DFT results

Within GGA-PBEsol, MgCdHgSe3 (Cm) is found to have a bulk modulus of 50 GPa.
Within HSE12s, rhombohedral VGaF<sub>6</sub> (R-3, No. 148) (+0.75% biaxial strain parallel to (0001)) is found to have a largest on-site spin moment of 1.678 μ_B, a total energy per atom referenced to zero strain of 0.166 meV atom⁻¹ and a ⟨σ<sub>∥</sub>⟩ (tension positive) of 0.285 GPa.